Computed values

Within HSE06 hybrid DFT, lanthanum titanium trioxide (R-3c, rhombohedral) is found to have a calculated bandgap of 1.9 eV. As measured, LaTiO3 (orthorhombic perovskite, Pbnm, Pnma) has a band gap of 0.2 eV.
CuMg2Se3 (P63/mcm) was studied in r2SCAN meta-GGA, where its minimum copper–selenium bond distance d_min equals 2.30 angstrom and its minimum magnesium–selenium bond distance d_min equals 2.73 angstrom.